Formula	Space group	Case	Functional	Remark	Result
YNi2SiP	I4mm	neutral Si-on-Ni antisite, 25-atom cell	r2SCAN	-	average displacement of first-nearest-neighbor atoms away from the defect site 0.107 Å; maximum host-atom displacement Δr$_{max}$ 0.118 Å
Pt$_4$SSe$_3$Te$_4$	Pm, #6	neutral Se vacancy defect (site 2 of 3), supercell of 24 atoms	r2SCAN+rVV10	-	average displacement of first-nearest-neighbor atoms away from the defect site 0.020 Å; maximum host-atom displacement Δr$_{max}$ 0.109 Å
ScPd$_2$Ni	P4/mmm, #123	neutral Pd antisite on the Ni site, supercell of 32 atoms	PBEsol	-	average displacement of first-nearest-neighbor atoms away from the defect site 0.033 Å; maximum host-atom displacement Δr$_{max}$ 0.044 Å
Ba$_6$PtS$_5$	C2/m, #12	neutral S vacancy defect (site 3 of 3), supercell of 36 atoms	r2SCAN	-	average displacement of first-nearest-neighbor atoms away from the defect site 0.049 Å; maximum host-atom displacement Δr$_{max}$ 0.059 Å
Be12W	I4/mmm	neutral Be vacancy (10-fold site), 52-atom cell	r2SCAN	-	average displacement of first-nearest-neighbor atoms away from the defect site -0.029 Å; maximum host-atom displacement Δr$_{max}$ 0.058 Å
In$_6$AlSb$_7$	R3, #146	neutral Sb vacancy defect (site 3 of 3), supercell of 42 atoms	r2SCAN	-	average displacement of first-nearest-neighbor atoms away from the defect site -0.272 Å; maximum host-atom displacement Δr$_{max}$ 0.545 Å
Ti$_4$Fe$_5$Al	P4/mmm, #123	neutral Ti vacancy defect (14-fold site), supercell of 40 atoms	r2SCAN	doubtful: a label or description may not fit the structure that was computed	average displacement of first-nearest-neighbor atoms away from the defect site -0.027 Å
ZrTiSe3Te	Pm	neutral Te-on-Ti antisite (next to 6 Se), 24-atom cell	r2SCAN+D3(BJ)	-	average displacement of first-nearest-neighbor atoms away from the defect site 0.143 Å; maximum host-atom displacement Δr$_{max}$ 0.177 Å
Y$_2$Pt$_9$Ag	P4/mmm, #123	neutral Pt vacancy defect (site 4 of 4), supercell of 24 atoms	r2SCAN	-	average displacement of first-nearest-neighbor atoms away from the defect site -0.033 Å; maximum host-atom displacement Δr$_{max}$ 0.164 Å
LaYGa$_2$Al$_2$	P-3m1, #164	neutral Al vacancy defect, supercell of 24 atoms	r2SCAN	-	average displacement of first-nearest-neighbor atoms away from the defect site -0.090 Å; maximum host-atom displacement Δr$_{max}$ 0.090 Å
Ba2Ir2SnSi	P4mm	neutral Ir vacancy, 24-atom cell	PBEsol	-	average displacement of first-nearest-neighbor atoms away from the defect site -0.347 Å; maximum host-atom displacement Δr$_{max}$ 0.596 Å
In2GaN3	P31m	neutral Ga vacancy, 36-atom cell	r2SCAN	-	average displacement of first-nearest-neighbor atoms away from the defect site 0.280 Å; maximum host-atom displacement Δr$_{max}$ 0.361 Å
Ca2Rh6B	Fm-3m	neutral B vacancy, 36-atom cell	r2SCAN	-	average displacement of first-nearest-neighbor atoms away from the defect site -0.114 Å; maximum host-atom displacement Δr$_{max}$ 0.114 Å
Co$_2$Pt$_6$Ni	Fmmm, #69	neutral Co antisite on the Pt site (next to 2 Co, 2 Ni and 8 Pt), supercell of 27 atoms	r2SCAN	-	average displacement of first-nearest-neighbor atoms away from the defect site -0.044 Å; maximum host-atom displacement Δr$_{max}$ 0.095 Å
HgBiAs	P3m1, #156	neutral Bi antisite on the As site, supercell of 27 atoms	r2SCAN	-	average displacement of first-nearest-neighbor atoms away from the defect site 0.146 Å; maximum host-atom displacement Δr$_{max}$ 0.408 Å
Nb2Fe	I4/mmm	neutral Nb vacancy, 27-atom cell	PBEsol	-	average displacement of first-nearest-neighbor atoms away from the defect site -0.053 Å; maximum host-atom displacement Δr$_{max}$ 1.423 Å
NbW4S8Se2	Cm	neutral W vacancy (next to 4 S and 2 Se), 30-atom cell	r2SCAN+rVV10	-	average displacement of first-nearest-neighbor atoms away from the defect site 0.059 Å; maximum host-atom displacement Δr$_{max}$ 0.362 Å
CrNi3S4	P-43m	neutral S vacancy, 32-atom cell	r2SCAN	-	average displacement of first-nearest-neighbor atoms away from the defect site 0.214 Å; maximum host-atom displacement Δr$_{max}$ 0.337 Å
YZn$_6$Ga$_2$	P4/mmm, #123	neutral Ga antisite on the Y site, supercell of 36 atoms	r2SCAN	-	average displacement of first-nearest-neighbor atoms away from the defect site 0.001 Å; maximum host-atom displacement Δr$_{max}$ 0.035 Å
PtNi14Cu	Amm2	neutral Ni vacancy (site 2 of 7), 48-atom cell	r2SCAN	-	average displacement of first-nearest-neighbor atoms away from the defect site -0.027 Å; maximum host-atom displacement Δr$_{max}$ 0.039 Å
RuCo$_2$Ni	P3m1, #156	neutral Ru antisite on the Co site (next to 9 Co and 3 Ru), supercell of 36 atoms	r2SCAN	-	average displacement of first-nearest-neighbor atoms away from the defect site 0.029 Å; maximum host-atom displacement Δr$_{max}$ 0.038 Å
Cu$_6$Zn$_6$In	C2/m, #12	neutral Cu antisite on the Zn site (site 3 of 3), supercell of 26 atoms	r2SCAN	-	average displacement of first-nearest-neighbor atoms away from the defect site -0.024 Å; maximum host-atom displacement Δr$_{max}$ 0.072 Å
Hf2MoFe3	R-3m	neutral Mo-on-Fe antisite, 24-atom cell	r2SCAN	not the ground state	average displacement of first-nearest-neighbor atoms away from the defect site 0.032 Å; maximum host-atom displacement Δr$_{max}$ 0.056 Å
Mn$_2$FeWO$_6$	R3, #146	neutral Mn antisite on the W site, supercell of 40 atoms	r2SCAN	-	average displacement of first-nearest-neighbor atoms away from the defect site 0.007 Å; maximum host-atom displacement Δr$_{max}$ 0.139 Å